Computed values

| Crystal | Symmetry | System | Method | Remark | Result |
|---|---|---|---|---|---|
| AlSiS | R-3m | temperature: 300 | r2SCAN+rVV10 | - | r2SCAN BTE lattice thermal conductivity along c at room temperature 3.27 W m-1 K-1 |
| ZnSnN2 | Pmc21 | - | r2SCAN+rVV10 | - | shear elastic modulus 70 GPa; E 182 GPa |
| AlInO3 | R3c, rhombohedral | - | r²SCAN | - | shear elastic modulus 108 GPa; E 273 GPa |
| (310)-oriented Ga4SiTe4 surface | I-4, tetragonal | - | r²SCAN | perhaps lowered by a distortion | γ_surf 0.51 J/m^2 |